a-InGaZnO4 at a low density of 4.75 g/cm³, O atom (of a hydroxyl; neighbours Ga at 2.05 Å (which has 5 O), Zn at 2.15 Å (4 O), In at 2.33 Å (5 O); H at 0.972 Å; 0.97 Å from the defect) at interstitial H (charge +1; as a hydroxyl; nearest metals Ga at 2.4 Å, Zn at 2.6 Å, In at 2.7 Å, Ga at 3.2 Å and Zn at 3.3 Å)
functional: DFT (r2SCAN)
remark: such values missed their lab check; a learned potential made the glass; includes a lasting rearrangement of the glass
¹⁷O NMR quadrupolar coupling parameter C_Q: -5.51 MHz
EFG tensor asymmetry: 0.62

amorphous ternary oxide containing indium and zinc in a mole ratio of 1 to 2, Zn atom (bonded to 4 O; 3.76 Å from the defect) at an O vacancy with one H 2.9 Å away (charge -1; as H on metal; the missing O was bonded to 4 Zn; the metals nearest to the vacant site are Zn at 1.5 Å, Zn at 1.6 Å, Zn at 1.8 Å, Zn at 2.3 Å and Zn at 3.2 Å)
functional: DFT (r2SCAN)
remark: not checked against measurements; a learned potential made the glass; it may ionize in a larger cell; metals trap two of the electrons, and in HSE06 such forms are almost never as stable as charge +1; without the cell's charged background, about 0.2 eV higher per unit of positive charge; with the core hole its sign may differ
Zn 1s binding energy shift without final-state effects, relative to the Zn average in the defect-free film: -0.03 eV
ΔE_B(Zn 1s, initial state) with respect to the same site in the defect-free cell: -0.06 eV

4H-silicon carbide, fluorine–chlorine defect pair (F_i–Cl_C), 4H polytype, charge -1, spin 1/2, on the hexagonal site of C, about C1 symmetry, nucleus: F with 1 Si at 1.77 Å, part of the defect, 2.84 Å from the atom with the most spin
functional: PBEsol on HSE06 geometries
N↑ − N↓ in the atom's Voronoi cell: 0.004 electrons

cubic yttrium oxide in Ia-3, No. 206, hafnium–aluminum defect pair (Hf_Y–Al_Y), charge +1, C1 symmetry, atom: the defect's Al, with 4 O as neighbours
functional: DFT (r2SCAN)
remark: the structure may be metastable in r2SCAN
on-site IFC along the stiffest principal axis (rest of the lattice fixed): 23.1 eV/Å²
middle eigenvalue of the on-site force-constant matrix with all other atoms held fixed: 19.9 eV/Å²
self-force constant along the softest principal axis with the rest of the lattice frozen: 13.2 eV/Å²

orthorhombic (Pca2_1) Hf0.5Zr0.5O2(111) ferroelectric capacitor with Ru(0001) electrodes at zero bias, 6 cation planes thick, ordered alloy, hcp Ru strained to fit the film, abrupt single-domain model, polarization counted from cubic fluorite, with Al in place of the metal of the electrode's first plane at its top interface, polarized toward the top interface, at the interface that the polarization points away from
functional: r2SCAN+rVV10
remark: not checked against measurements
N_contacts/A for O(film)–Ru(electrode): 11.0 per nm²
minimum O(film)–Ru(electrode) interatomic distance d_min: 1.99 Å
mean contact distance between the film's oxygen and the electrode's ruthenium atoms: 2.19 Å
N_contacts/A for Zr(film)–Ru(electrode): 17.7 per nm²
minimum Zr(film)–Ru(electrode) interatomic distance d_min: 2.93 Å
mean contact distance between the film's zirconium and the electrode's ruthenium atoms: 3.42 Å

GaSb(110) clean surface, neutral As atom on Sb's site, surface cell area 1.58 nm²
functional: HSE06-D3(BJ)//r2SCAN+rVV10
remark: r2SCAN+rVV10 missed its lab check
segregation energy from the sixth atomic layer to the top atomic layer, negative if favourable: 0.02 eV
6th-to-2nd-layer segregation energy, negative when segregation is favoured: -0.06 eV
segregation energy from the 6th to the 3rd atomic layer, negative if favorable: 0.03 eV
ΔE_seg (L6 → L4), <0 favourable: 0.00 eV

rearranged clean β-Si3N4(0001) + 4.7 adsorbed HF per nm², reaction HF(g) → HF(surface, split or whole), surface unit cell of 1.50 nm²
functional: RPBE//r2SCAN+rVV10
remark: not checked against measurements; a rebuilt layer, which a real surface needn't reach; its edge-sharing tetrahedra may be unusually reactive
average reaction energy from zero to this coverage: -3.30 eV
ΔE_r averaged over the coverage interval starting at 2.7 nm⁻² and ending at this coverage: -3.07 eV

reactant complex of the gas-phase protolysis Si(CH3)3(N(CH3)2) + CH3CH2OH → Si(CH3)2(N(CH3)2)(OCH2CH3) + CH4, singlet state
functional: ωB97X-D3(BJ)
d(H–C) for the bond formed by the reaction: 3.15 Å
H-C MBO (bond formed on reaction): 0.00

amorphous In-Ga-Zn oxide (In:Ga:Zn = 1:3:2), O atom (bonded to 1 Ga and 2 Zn; 2.34 Å from the defect) at interstitial H (charge -1; as H on metal; nearest metals Zn at 1.6 Å, Ga at 1.9 Å, Ga at 2.7 Å, Zn at 2.7 Å and Zn at 3.6 Å)
functional: DFT (r2SCAN)
remark: not checked against measurements; a learned potential made the glass; usually not the lowest form at this charge; without the cell's charged background, about 0.2 eV higher per unit of positive charge; with the core hole its sign may differ
O 1s binding energy shift without final-state effects, relative to the O average in the defect-free film: -0.71 eV
ΔE_B(O 1s, initial state) with respect to the same site in the defect-free cell: -0.52 eV

silicon vacancy near the interface of pseudomorphic silicon on Si0.75Ge0.25(001), d_int = 7.6 Å in Si0.75Ge0.25 (interface #1), 1NN shell: 1 Ge, 3 Si
functional: DFT (r2SCAN)
remark: one site in one model; a broken-symmetry spin state; the same calculation in HSE06 missed its lab check
thermodynamic charge-state transition energy (0/-1) from the valence band top of Si0.75Ge0.25: 0.34 eV

transition state of the gas-phase abstraction Co(EtCp)2 + OH → Co(cyclo[C(CHCH3)CHCHCHCH])(EtCp) + H2O, triplet PES
functional: ωB97X-D3(BJ)
C···H separation in the bond undergoing cleavage: 1.34 Å
bond order (Mayer) of the C–H bond undergoing cleavage: 0.52
d(O–H) of the forming bond: 1.27 Å
Mayer bond order (MBO) of the O–H bond being formed: 0.38

bare hexagonal La2O3(0001), top La atom (originally bonded to 6 O) carrying 3 Cl and 1 NH3 (the surface has 3 H on its O atoms), 1.20 nm² cell
functional: r2SCAN+rVV10
remark: a state may be metastable
Bader net atomic charge (NAC) of La: 2.12 e
sum of the Bader charges of the ligands: -2.29 e
distance the La atom is displaced outwards: 1.15 Å
shortest La-surface bond distance, d_min: 2.31 Å
CN of La to the surface (remaining bonds, excluding ligands): 3

the reaction SiH3Cl* → SiH2Cl* + H* on Si-terminated Mo3Si(110) precovered with 7.4 Br per nm², 1.35 nm² cell
functional: rev-vdW-DF2
remark: this method missed its lab check on clean surfaces' barriers; the layer rearranges into a higher form than its reference, and a lower one may exist
forward barrier E_a,fwd, referenced to the adsorbed reactant: 0.85 eV
E_a of the reverse step, with the products adsorbed apart as the reference: 0.43 eV
transition-state energy relative to the gas-phase reactant: 0.59 eV

adsorbed-state conversion of Hf(NH3)Cl3 into Hf(HCl)(NH2)Cl2 on (100)-oriented HfN with hafnium/nitrogen surface termination
functional: harmonic transition-state theory on optB88-vdW//rev-vdW-DF2
remark: the same calculation in rev-vdW-DF2 missed its lab check on barriers
log10(k_1/s⁻¹), forward step, T = 200 °C: -3.8
log10(k_1/s⁻¹), forward step, T = 300 °C: -0.9
log10(k_1/s⁻¹), forward step, T = 400 °C: 1.2
log10(k_−1/s⁻¹), reverse step, T = 300 °C: 12.0

monoclinic zirconia in P21/c, No. 14, yttrium–nitrogen defect pair (Y_Zr–N_O), charge +3, spin 1/2, on the O site with 3 Zr at a mean 2.09 Å, about C1 symmetry, nucleus: O with 1 N at 1.36 Å and 3 Zr at 2.26 to 2.41 Å, 1.36 Å from the atom with the most spin
functional: hybrid DFT (HSE06)
¹⁷O hyperfine coupling (A_xx + A_yy + A_zz)/3: -13.7 MHz
electron–nuclear dipolar coupling constant T for ¹⁷O (A∥ = A_iso + 2T): -22.3 MHz
¹⁷O quadrupole coupling constant: -12.3 MHz
asymmetry parameter of the electric-field-gradient (EFG) tensor: 0.40
N↑ − N↓ in the atom's Voronoi cell: 0.115 electrons
N_s↑ − N_s↓ in the atom's PAW sphere: 0.002 electrons

cubic aluminum arsenide, hydrogen–carbon defect pair (H_i–C_As), charge 0, atom: Al with 1 C at 2.02 Å and 3 As at 2.48 to 2.53 Å, 2.0 Å from the defect
functional: HSE06 ΔSCF on r2SCAN geometries
remark: such values missed their lab check, which had only other elements; one k-point can split like atoms by about 0.3 eV
Al 2p BE shift vs. pristine crystal: -0.07 eV